Simulation summary

crystal, space group, case, theory, remark, A_iso(²⁹Si) [MHz], ²⁹Si anisotropic hyperfine parameter b (with A∥ = a + 2b) [MHz]
elemental silicon-I, -, "Pt_Si-In_Si associate, charge 0, spin 1/2, about Cs symmetry, nucleus: Si with 4 Si at 2.35 to 2.36 Å, 3.76 Å from the atom with the most spin, mean of 2 alike", DD-PBE0 on HSE06 geometries, the isotropic part lacks core polarization, -17.4, -3.64
ZrSiO4, I41/amd, "F on O's site next to La on Zr's site, charge -1, spin 1/2, about Cs symmetry, nucleus: Si with 4 O at 1.61 to 1.63 Å, 3.66 Å from the atom with the most spin, mean of 2 alike", HSE06, this charge is never the stable one; the isotropic part lacks core polarization, -0.51, -0.59
4H-SiC, P63mc, "Al on Si's site next to Sc on Si's site, 4H polytype, charge -1, spin 1/2, on the hexagonal site of Si and the quasi-cubic site of Si, about Cs symmetry, nucleus: Si with 4 C at 1.87 to 1.89 Å, 4.5 Å from the atom with the most spin, mean of 2 alike", r2SCAN on HSE06 geometries, the isotropic part lacks core polarization, -7.80, -2.11
α-quartz silicon dioxide, -, "K_i-C_Si associate, charge 0, spin 1/2, about C1 symmetry, nucleus: Si with 4 O at 1.60 to 1.64 Å, 2.67 Å from the atom with the most spin", DD-PBE0 on HSE06 geometries, the isotropic part lacks core polarization, -12.6, -1.79